Compound; System; Method; Remark; ICOHP_avg,before of retained Cu–Cu back bonds for surface Cu that ends up bonded to 1 added O [eV]; ICOHP_avg,after of retained Cu–Cu back bonds for surface Cu coordinated by 1 added O [eV]
copper (111) surface, bare before adsorption, with 18.2 × 10¹⁴ O atoms/cm² adsorbed; 0.66 nm² surface cell; r²SCAN+rVV10; "a rebuilt layer, which a real surface needn't reach; from a provisional projection; r2SCAN+rVV10's magnetism here may be an artefact"; -0.83; -0.78